{"formula": "CdCl2-type cadmium(II) bromide", "case": "atomically thin sheet, 1L nanosheet", "xc": "PBE+D3", "formation energy [eV atom⁻¹]": -0.99}
{"formula": "antimony(III) sulfide (Sb2S3)", "sg": "C2/m, monoclinic", "case": "As-on-S substitution (3-fold site), sublattice concentration 1/18", "xc": "revPBE+D3(BJ)", "remark": "doubtful: it includes the strain energy of another functional's geometry", "substitution energy E_sub [eV]": 1.26}
{"formula": "Mg4SO3", "sg": "Pm-3m, cubic", "xc": "B3LYP", "calculated energy gap [eV]": 5.56}
{"formula": "Cs3HF2", "sg": "Immm, orthorhombic", "xc": "SevenNet-l3i5 (machine-learned potential)", "G_VRH [GPa]": 7.35, "Young's modulus (Voigt–Reuss–Hill average) [GPa]": 18.29, "ν_H": 0.244, "v_L (polycrystal) [km/s]": 2.334, "polycrystalline shear wave velocity [km/s]": 1.359, "elastic Debye temperature θ_D [K]": 143.8}
{"formula": "B2CTe", "sg": "R3m, rhombohedral", "case": "Se-on-Te substitution, sublattice concentration 1/7", "xc": "r²SCAN", "remark": "doubtful: it includes the strain energy of another functional's geometry", "substitution energy E_sub [eV]": -2.12}
{"formula": "Al2InSb3", "sg": "P3m1, trigonal", "xc": "r²SCAN", "calculated lowest direct bandgap [eV]": 1.114}
{"formula": "W3Ti2", "sg": "C2/m, monoclinic", "case": "(100) face, t_film = 19.3 Å", "xc": "rev-vdW-DF2", "remark": "doubtful: it includes the strain energy of another functional's geometry", "specific surface energy [J/m2]": 3.47}
{"formula": "VNbAs2Br2", "sg": "Cm", "case": "sheet, 1 layer", "xc": "PBE+D3(BJ)", "mean nearest-neighbour distance [Å]": 2.538, "thickness d from the bottommost to the topmost atom [Å]": 3.411, "lattice parameter along the a axis [Å]": 3.396, "lattice parameter b [Å]": 5.860}
{"formula": "ordered InAlSe2.5S0.5", "sg": "C2, monoclinic", "xc": "PET-MAD-S 1.6 (machine-learned potential)", "formation energy [eV atom⁻¹]": -0.79}
{"formula": "molybdenum diphosphide (MoP2)", "sg": "C2/m, monoclinic", "xc": "GGA-PBEsol", "shortest nearest-neighbor distance [Å]": 2.200}
{"formula": "Sc2SeTe2", "sg": "R3m, rhombohedral", "case": "atomically thin sheet, 1L nanosheet", "xc": "PBE+D3(BJ)", "remark": "doubtful", "VBM depth below vacuum [eV]": 5.22}
{"formula": "TiP-type hafnium phosphide", "case": "neutral P-on-Hf antisite defect, 32-atom supercell", "xc": "r²SCAN", "average nearest-neighbor outward relaxation at the defect site [Å]": -0.041, "greatest distance moved by any host atom [Å]": 0.098}